Calculations on PtGe₂Te₂Se₂ (C2/m) with r2SCAN+rVV10 yield a ΔE_hull of 61 meV atom⁻¹, an energy of cohesion of 3.81 eV/atom, a volumetric mass density of 7.06 g/cm³ and a SOC-corrected formation energy of -0.276 eV/atom.